Compound  Symmetry  Method  Remark  Energy of mixing from Mg3ZnTe4 and Mg3ZnSe4 in the Cmmm structure [meV/atom]
ordered Mg₀.₇₅Zn₀.₂₅Te₀.₈₇₅Se₀.₁₂₅  Imm2, No. 44  r²SCAN  doubtful: the cell and its end members may not have kept one structure  -3.438